Computed values

r2SCAN+rVV10 predicts that amorphous Al₂O₃–Ta₂O₅ (76 mol% Al₂O₃, 24 mol% Ta₂O₅) (remark: a learned potential made the glass) has a phonon heat capacity Cv(500 K) in the harmonic approximation of 0.628 kJ/(kg K) and a phonon heat capacity Cv(600 K) in the harmonic approximation of 0.659 kJ/(kg K). r2SCAN+rVV10 predicts that amorphous As₂₅Te₂₁Se₅₄ (at.%) (remark: a learned potential made the glass; this method failed its lab check; its conductivities tend to be low) has a kAF (T = 600 K) of 0.147 W m-1 K-1. r2SCAN+rVV10 predicts that amorphous Al₀.₅₂B₀.₄₈O₀.₆₁N₀.₅₉ (remark: a learned potential made the glass) has a clamped-ion relative permittivity of 3.23 and an εs of 7.36. r2SCAN+rVV10 gives amorphous Sn65In20W15 oxide (remark: a learned potential made the glass; this method failed its lab check; its conductivities tend to be low) a kAF (T = 600 K) of 0.813 W m-1 K-1. r2SCAN+rVV10 gives amorphous Si₀.₇₇Y₀.₂₃O₁.₄₄N₀.₃ (remark: a learned potential made the glass) a mass density of 3.19 g/cm^3. r2SCAN+rVV10 predicts that amorphous ZrO₂–Bi₂O₃–TiO₂ (58.1 mol% ZrO₂, 16.3 mol% Bi₂O₃, 25.6 mol% TiO₂) (remark: a learned potential made the glass; this method failed its lab check; its conductivities tend to be low) has a kAF (T = 100 K) of 0.368 W m-1 K-1, a kAF (T = 150 K) of 0.529 W m-1 K-1, a kAF (T = 200 K) of 0.649 W m-1 K-1, a kAF (T = 250 K) of 0.733 W m-1 K-1, a kAF (T = 400 K) of 0.867 W m-1 K-1 and a kAF (T = 500 K) of 0.908 W m-1 K-1. r2SCAN+rVV10 predicts that amorphous Si67B21H12 at 2.285 g/cm³ (remark: a learned potential made the glass) has a calculated pressure of 0.8 GPa. r2SCAN meta-GGA gives amorphous SiO₂–TiO₂ (91 mol% SiO₂, 9 mol% TiO₂) (remark: a learned potential made the glass) a low-frequency dielectric constant of 4.325.